Simulation summary

We ran r2SCAN+rVV10 on monoclinic (P21/c) HfO2 with Ni on 9.38% of the cation sites and compensating vacancies on 4.69% of the O sites (stress-free, one quasi-random Hf29Ni3O61 cell) and found that its average QTAIM atomic charge of Ni is 1.30 e, its average QTAIM atomic charge of Hf is 2.71 e and its average QTAIM atomic charge of O is -1.35 e.